Q: What does LC-ωPBE-D3(BJ)/SMD//B3LYP-D4 give for the aqueous cleavage of the Ti-N bond of Ti(OH)3-NHTi(OH)3 (a cluster model of the oxidised surface of a nitride of Ti) by NH2OH (by its O) (microsolvated by 3 extra waters, 1 mol/L etchant, metal binds the entering ligand first) (remark: this method missed its lab check; the change with temperature is unreliable; rough, as its top isn't a saddle; the metal has fewer neighbors than in many solids, so may react far more easily than its film; the metal may hold too few waters; ωB97M-V's barriers on metals are below measured ones; forms with a further bridge, which can be much lower, were left out)?
A: The per-bond log10 TST rate (rate in s⁻¹) for 1 M etchant at T = 80 °C is 7.8.